{"formula": "decomposition of surface-bound H2O to surface-bound OH and H on Rh(111) with 3.0 coadsorbed PF3 per nm²", "case": "surface cell area 1.01 nm²", "xc": "harmonic transition-state theory on rev-vdW-DF2", "remark": "this method missed its lab check on clean surfaces' barriers", "log10 of the forward rate constant in s⁻¹ (200 °C)": 3.7, "log10 of the forward rate constant in s⁻¹ (300 °C)": 5.2, "log10 of the forward rate constant in s⁻¹ (400 °C)": 6.3, "log10 of the backward rate constant in s⁻¹ (300 °C, per site at unit coverages)": 5.4, "log10 of the reaction probability per collision from the gas (300 °C, if the layer doesn't block it)": -5.4}